Calculated properties

cubic CaF₂, silver in an interstitial position by DD-RSH-CAM (remark: this charge state isn't settled) → distance from the Ag atom to its nearest neighbour, F (charge +3) 2.03 Å, distance from the Ag atom to its nearest neighbour, F (charge +2) 2.03 Å, distance from the Ag atom to its nearest neighbour, F (charge +1) 2.37 Å